Sc3Ru5Si2 (scandium ruthenium silicide) (space group No. 127) / DFT-r2SCAN / interband part of Im ε(ω) at a photon energy of 3 eV: 18 / interband part of Im ε(ω) at a photon energy of 5 eV: 12
ordered CaIn2.5Ga0.5 (space group No. 139) / DFT-r2SCAN / interband part of Im ε(ω) at a photon energy of 0.5 eV: 65 / interband part of Im ε(ω) at a photon energy of 0.75 eV: 45 / interband part of Im ε(ω) at a photon energy of 1 eV: 64 / interband part of Im ε(ω) at a photon energy of 1.25 eV: 44 / interband part of Im ε(ω) at a photon energy of 1.5 eV: 31 / interband part of Im ε(ω) at a photon energy of 2 eV: 14
Zr-Rh-Ga compound ZrRh5Ga4 (space group No. 123) / DFT-r2SCAN / interband part of Im ε(ω) at a photon energy of 3 eV: 13 / interband part of Im ε(ω) at a photon energy of 5 eV: 7.7
V-W-Al compound V2W3Al (space group No. 12) / DFT-r2SCAN / interband part of Im ε(ω) at a photon energy of 0.5 eV: 95 / interband part of Im ε(ω) at a photon energy of 0.75 eV: 65 / interband part of Im ε(ω) at a photon energy of 1 eV: 47 / interband part of Im ε(ω) at a photon energy of 1.25 eV: 38 / interband part of Im ε(ω) at a photon energy of 1.5 eV: 35 / interband part of Im ε(ω) at a photon energy of 2 eV: 27